DFT results

Hf2S3Se, Te_Se in a sheet, sublattice concentration 1/6 by DFT-PBEsol → electron affinity (EA) 5.3 eV
HgZn2S3, (11-20) film, about 8 Å thick (on the ordered crystal's own axes), with Se for the outermost S by TASK → electron affinity (EA) 3.4 eV
(100) IrSiTe surface [P21/c], t_film = 17.3 Å by WC → electron affinity (EA) 4.7 eV
(11-20) KOsF6 surface [R-3], t_film = 11.3 Å by DFT (r2SCAN) → electron affinity (EA) 6.1 eV
ZrPt2S2Se4 [Cm], sheet, 2 layers by r2SCAN+rVV10 (remark: doubtful) → electron affinity (EA) 4.9 eV
Cs2GeF2Cl4 [I4/mmm], (100) surface, 10.5 Å film by HSEsol+SOC → electron affinity (EA) 3.0 eV
Hf2Zr2SnS10 [C2/m], freestanding sheet, 1-layer-thick film by r2SCAN+D3(BJ) → electron affinity (EA) 5.5 eV
TiCo2NiSi2 [Pmn21], (100) surface, 3.6 Å film by hybrid DFT (HSE06) → electron affinity (EA) 3.6 eV
(100) Cd5Se3Te2 surface [I-4m2], t_film = 4.4 Å by hybrid DFT (HSE06) → electron affinity (EA) 3.4 eV
(010) Bi3PS3 surface [P21/m], t_film = 8.1 Å by N12-SX → electron affinity (EA) 3.9 eV
(010) Ge5S2Se2Te surface [Cm], t_film = 3.9 Å by DFT (r2SCAN) → electron affinity (EA) 3.9 eV
GaAlP2 [C2/m], (100) surface, 6.4 Å film by DFT (LDA) → electron affinity (EA) 3.6 eV
AgInTe2 [Pna21], (010) surface, 9.1 Å film by DFT (r2SCAN) → electron affinity (EA) 3.9 eV
(010) B4PAs2Sb surface [Cm], t_film = 6.8 Å by HISS+SOC → electron affinity (EA) 4.5 eV
Fr3IrF6 [Fm-3m], (110) surface, 10.2 Å film by hybrid DFT (HSE06) → electron affinity (EA) 1.8 eV
(100) BaZnO2 surface [Pnma], t_film = 6.0 Å by DFT-PBEsol → electron affinity (EA) 1.7 eV
NpI3 [Cmcm], freestanding sheet, 1-layer-thick film by HISS → electron affinity (EA) 3.7 eV
PtS2 [Pbca], freestanding sheet, 3-layer-thick film by vdW-DF-cx → electron affinity (EA) 4.1 eV
Pb3CdSeTe3 [Amm2], (010) surface, 22.0 Å film by DFT-PBEsol (remark: doubtful: the cell's symmetry or starting geometry may have kept it from a lower structure) → electron affinity (EA) 4.5 eV
(010) PbSnS2 surface [C2/m], t_film = 4.1 Å by hybrid DFT (HSE06) → electron affinity (EA) 3.1 eV
MgCd4O5, slab model of the (001) surface, roughly 9 Å in thickness, outermost Cd sites occupied by Ca by DFT (r2SCAN) → electron affinity (EA) 1.9 eV
(11-20) BaHfP2 surface [R-3m], t_film = 7.8 Å by HSE12 (remark: doubtful: this k-mesh is coarse for a metal) → electron affinity (EA) 2.7 eV
(11-20) HgIn4As4Se surface [R3m], t_film = 8.6 Å by hybrid DFT (HSE06) → electron affinity (EA) 4.0 eV
TiS3, neutral S_Ti in a sheet, 32 atoms per supercell by DFT (r2SCAN) (remark: doubtful) → electron affinity (EA) 5.1 eV